Simulation summary

Calculations on the band of the Si-N stretch of NH2 bonded to Hf and Si (one mode per cell) at the reacting site after the step N-H* + Hf(NEtMe)4 → N-Hf(NEtMe)3* + HNEtMe on β-Si3N4(0001) surface terminated with 6.0 NH2 and 6.0 NH per nm² (1.5 nm² cell) with DFT (PBEsol) (remark: not checked against measurements; the product may have lower forms; rough, from few k-points) yield an infrared intensity (per cell, summed over both in-plane directions) of 30 km/mol.

With optB88-vdW//rev-vdW-DF2, we obtain for the reaction SiH3CH3* → CH3* + SiH3* on Si-terminated tetragonal MoSi2(112) precovered with 6.5 CH3 per nm² (1.24 nm² cell) (remark: the same calculation in rev-vdW-DF2 missed its lab check on clean surfaces' barriers; the surface itself rearranges; the layer rearranges into a lower form than its reference; the layer has a lower arrangement that the search missed; the barrier may be far too high, as the path may not begin at the reactant's lowest pose; counts from the reactant's rearranged layer; the top may be too high, as its layer is in a higher form than the reactant's; may include a further rebuilding of the surface) an activation barrier from the adsorbed reactant of 3.10 eV.

With LAK ΔSCF on r²SCAN geometries, we obtain for a Zn atom (neighbours O at 2.03, 2.03, 2.05, 2.06 and 2.11 Å; nearest metal Ga at 2.77 Å; 2.63 Å from the defect) at interstitial H (charge +1; as a hydroxyl; nearest metals Ga at 2.4 Å, Zn at 2.5 Å, Zn at 2.6 Å, Ga at 2.7 Å and Ga at 3.0 Å) in amorphous gallium zinc oxide with an atomic Ga:Zn ratio of 2:1 (remark: not checked against measurements; a learned potential made the glass; includes a lasting rearrangement of the glass; without the cell's charged background, about 0.2 eV higher per unit of positive charge) a core-level Zn 2p binding-energy shift (relative to its element's mean in the defect-free film) of -0.31 eV.

Calculations on the gas-phase ligand exchange SiCl(CH3)3 + GeH4 → SiHCl(CH3)2 + GeH3CH3 with ωB97X-D3(BJ) yield a Si-C distance (reacting bond in the first reactant) of 1.86 Å, a Si-C Mayer bond order (reacting bond in the first reactant) of 1.15, a Hirshfeld charge on the Si in the first reactant of 0.39 e, a Ge-H distance (reacting bond in the second reactant) of 1.53 Å, a Ge-H Mayer bond order (reacting bond in the second reactant) of 0.96 and a Hirshfeld charge on the Ge in the second reactant of 0.24 e.

With hybrid DFT (HSE06), we obtain for carbon on the oxygen site with added hydrogen near the interface of a-Al2O3 on a-InGaZn4O7 (6.6 Å into the amorphous InGaZn4O7 from interface 1) (remark: one site in one model; the passivant doesn't stay bonded at the defect; this method missed its lab check) an isotropic C-13 hyperfine coupling of the atom with the most spin (charge state 0) of 72.8 MHz.

With harmonic transition-state theory on rev-vdW-DF2, we obtain for the reaction SiH3N(CH3)2* → SiH2N(CH3)2* + H* on Si-terminated PtSi(011) (axes b < a < c) precovered with 3.8 PF3 per nm² (1.58 nm² cell) (remark: this method missed its lab check on clean surfaces' barriers; counts from the reactant's rearranged layer; any barrier to entering the layer is left out; may be too fast, as any rise to the separated fragments isn't counted) a log10 of the reaction probability per collision from the gas (300 °C, if the layer doesn't block it) of -2.4.

With RPBE on rescaled r²SCAN geometries, we obtain for an unsupported 0.75-nm-thick nanosheet with (101) faces, made of copper dialuminide [I4/mcm] (12 atomic layers, both faces Al-terminated and cut 0.34 Å above the next Cu layer, with 4.3 N atoms/nm² adsorbed in an ordered layer on the top face, 300 K, current along [1-1-1]) (remark: not checked against measurements; partly reconstructed from the ideal cut) a ballistic conductance per width (Fermi level shifted by -0.2 eV) of 5.40 G₀/nm, a ballistic conductance per width (Fermi level shifted by -0.1 eV) of 4.70 G₀/nm, a ballistic conductance per width (Fermi level shifted by +0.1 eV) of 4.37 G₀/nm and a ballistic conductance per width (Fermi level shifted by +0.2 eV) of 4.32 G₀/nm.

With RPBE//rev-vdW-DF2, we obtain for the reaction SiH3N(CH3)2* → SiH2N(CH3)2* + H* on Si-terminated tetragonal WSi2(112) precovered with 18.5 W per nm² (1.24 nm² cell) (remark: a pose with a barely broken bond is lower; an adsorbed state may be short-lived; it may split as it lands; the saddle has no imaginary mode on a rigid slab; the layer is metastable) an activation barrier from the adsorbed reactant of 0.13 eV.

Calculations on Ga on Sn's site next to Sb on Sn's site in rutile SnO2 [P42/mnm] (charge +1, spin 1/2, about Cs symmetry, nucleus: Sn with 6 O at 2.00 to 2.18 Å, 2.18 Å from the atom with the most spin) with r²SCAN on HSE06 geometries yield a net spin on the atom (in its Voronoi cell) of -0.007 electrons.

Calculations on an O atom (bonded to 1 In and 2 Ga; 2.87 Å from the defect) at an O vacancy holding one H (charge -1; as H on metal; the missing O was bonded to 1 Ga and 3 Zn; nearest metals Ga at 1.8 Å, Zn at 1.9 Å, Zn at 2.5 Å, Zn at 2.9 Å and Zn at 3.3 Å) in In-Ga-Zn oxide (amorphous, 2:1:3 metal atomic ratio) with HSE06 on r²SCAN geometries (remark: such values missed their lab check; a learned potential made the glass; it may ionize in a larger cell; metals trap two of the electrons, and in HSE06 such forms are almost never as stable as charge +1) yield a quadrupole coupling C_Q of ¹⁷O of 4.56 MHz.

Calculations on the conversion of adsorbed CHC and adsorbed oxygen into adsorbed C2 and adsorbed OH on Rh(100) with harmonic transition-state theory on optB88-vdW//rev-vdW-DF2 (remark: the same calculation in rev-vdW-DF2 missed its lab check on barriers) yield a log10 of the forward rate constant in s⁻¹ (200 °C, per site at unit coverages) of 0.4, a log10 of the forward rate constant in s⁻¹ (300 °C, per site at unit coverages) of 2.5, a log10 of the forward rate constant in s⁻¹ (400 °C, per site at unit coverages) of 4.0 and a log10 of the backward rate constant in s⁻¹ (300 °C, per site at unit coverages) of 9.2.

Calculations on the reaction O-SiH2Me* + H2O → O-SiHMe(OH)* + H2 (co-reactant's ligand exchange; following O-H* + SiH3Me → O-SiH2Me* + H2; the grafted Si is bonded to one O of the surface) on α-cristobalite SiO2(101) with a single-silanol density of 4.9 nm⁻² (1.63 nm² cell) with r²SCAN+rVV10 yield a highest occupied level of the slab (after the step, with any gaseous product gone, relative to vacuum) of -7.84 eV, a lowest unoccupied level of the slab (after the step, with any gaseous product gone, relative to vacuum) of -1.41 eV and a change in the cell's outward dipole (after the step, with any gaseous product gone, from the surface before the step) of 0.02 e Å.

With ωB97X-D3(BJ), we obtain for the gas-phase ligand-exchange reaction ScBr3 + In(CH3)3 → Sc(CH3)Br2 + In(CH3)2Br a reaction entropy at 298 K and 1 bar of 14.8 J/(mol K) and a zero-point contribution to the reaction enthalpy of -2.4 kJ/mol.

With ωB97M-V//ωB97X-D3(BJ), we obtain for the gas-phase dissociation Hf(NMe2)3(OSiH3) → Hf(NMe2)2(OSiH3) + NMe2 (remark: not checked against measurements) a bond dissociation energy at 0 K of 4.14 eV.

Calculations on the reaction H2O* → OH* + H* on Mo(321) precovered with 2.4 (Cp) per nm² (1.67 nm² cell) with optB88-vdW//rev-vdW-DF2 (remark: the same calculation in rev-vdW-DF2 missed its lab check on clean surfaces' barriers; the layer has a lower arrangement that the search missed; the clean surface's cell may differ in width) yield an energy of the transition state less that on the clean surface, both relative to the gas of 0.25 eV.

Calculations on a nearest-neighbor S_C–V_C pair in carbon [Fd-3m] (charge 0) with DFT (r2SCAN) (remark: such values missed their lab check; one k-point can split like atoms by about 0.3 eV) yield an initial-state C 1s binding-energy shift from the perfect crystal (mean over 6 atoms 1.9 Å from the defect's centre) of -0.27 eV, an initial-state C 1s binding-energy shift from the perfect crystal (mean over 9 atoms 2.7 Å from the defect's centre) of -0.13 eV and an initial-state C 1s binding-energy shift from the perfect crystal (mean over 2 atoms 3.1 Å from the defect's centre) of 0.22 eV.

With PBEsol on r²SCAN geometries, we obtain for a primary N recoil in gallium nitride [P6_3mc] (wurtzite structure, bonded to 4 Ga, 192-atom cell at 0 K, kicked about 3° off the line of one of its bonds, towards that neighbour, 3° from pointing at a bonded neighbour, 71° from the c axis, on a line that passes 0.1 Å from the Ga atom 1.9 Å ahead, one trajectory after a recoil of 29.7 eV) (remark: not checked against measurements) an energy stored in the relaxed damage of 7.39 eV.

With r²SCAN on r²SCAN+rVV10 geometries, we obtain for the reaction Nb-O + CH3OH → Nb-OCH3 + H-O of one molecule with one Nb-O bond in Nb2O5 glass (at one 3.39 Å bond picked for a low transition state, with the attacked Nb bonded to 5 O, and the leaving O to 2 Nb at angles of 113° and 134° to the bond) (remark: the same calculation in r2SCAN+rVV10 missed its lab check on reaction energies; a learned potential made the glass; other bonds change too; the search is unsure in glasses with a metal; the attacked bond doesn't fully break; counted from a lower form of the glass) a reaction energy (from the free gas and the empty glass, negative if favourable) of -0.18 eV.

With r²SCAN+rVV10, we obtain for Pca2₁ ZrO2 with 6.25% Ba on cation sites, compensated by vacancies on 3.12% of O sites ((001) film at -2% biaxial strain, one quasi-random Zr30Ba2O62 cell, uniform polarization reversal with oxygen crossing the cation planes, through Pbcm) (remark: this method missed its lab check; real films switch at far lower fields) an intrinsic coercive field from the path's steepest slope (forward) of 16.0 MV/cm and an intrinsic coercive field from the path's steepest slope (backward) of 14.2 MV/cm.

Calculations on layered hexagonal (held flat) AlN with Mg on 12.5% of the cation sites and Hf on 12.5% of the cation sites, with the dopants confined to every second basal plane (stress-free, Al36Mg6Hf6N48 cell) with DFT (PBEsol) (remark: not checked against measurements) yield a lattice constant a of 3.395 Å and a lattice constant c of 4.252 Å.

Calculations on interstitial oxygen near the interface between amorphous HfO2 and the underlying amorphous InGa3Zn2O8 (0.4 Å into the amorphous InGa3Zn2O8 from interface 2, bonded to 1 Ga + 1 Hf + 1 O at charge 0, bonded to 1 Ga + 2 Hf + 1 Zn at charge -2) with hybrid DFT (HSE06) (remark: one site in one model; a metastable level; the glass itself may hold the carrier; this method missed its lab check) yield a transition level above valence band of amorphous InGa3Zn2O8 (0/-1) of 2.27 eV, a transition level below conduction band of amorphous InGa3Zn2O8 (0/-1) of 0.59 eV, a transition level above valence band of amorphous HfO2 (0/-1) of 2.19 eV and a transition level below conduction band of amorphous HfO2 (0/-1) of 3.36 eV.

Calculations on Ga on As's site next to interstitial H in zinc-blende GaAs [F-43m] (charge -1, Cs symmetry) with PBEsol at r²SCAN's lattice (remark: the cell may be too small) yield a mean distance from H to 2 Ga neighbours (for the defect's H, 64-site cell, one k-point) of 1.673 Å.

With r²SCAN+rVV10, we obtain for the reaction Te-O + H2O → Te-OH + H-O of one molecule with one Te-O bond in TeO2 glass (at one 1.86 Å bond picked as typical, with the attacked Te bonded to 4 O, and the leaving O to 2 Te at an angle of 156° to the bond) (remark: barely checked against measurements; a learned potential made the glass; other bonds change too; probably about 0.2 eV too low, to judge by coupled cluster on molecules) a transition-state energy (relative to the free gas and the empty glass) of 1.26 eV and an activation barrier (from the molecule's lowest state beside the bond) of 1.69 eV.

With r²SCAN ΔSCF on r²SCAN+rVV10 geometries, we obtain for a surface Ti atom (bonded to 5 N, and to O of the adsorbate; 0.2 Å above the adsorbate-free surface's top heavy atom) beside the adsorbed product of the step MeOH → OMe* + H* (MeOH dissociates at a bond to H) on clean (100)-oriented TiN surface (coverage 0.86 per nm²) (remark: its lab check passed, but had no case like this; the program warned about the relaxation's electronic state; its calibration, in a metal, may not carry over; the product may have lower forms) a core-level Ti 2p3/2 binding energy (from the Fermi level, calibrated to one measured line) of 455.60 eV.